Simulation summary

According to r²SCAN+rVV10 shifted to the HSE06 gap, orthorhombic Mg2CdSeS2 (space group #36) has an energy at which direct absorption first reaches 1 per micrometre of 3.47 eV, a theoretical absorption onset relative to the band gap of 0.03 eV, an energy at which direct absorption first reaches 10 per micrometre of 4.36 eV, an α_dir(589 nm) of 0.00 per μm and a η_max of an ideal 0.5 μm thick solar cell (direct transitions only) of 1.4 %.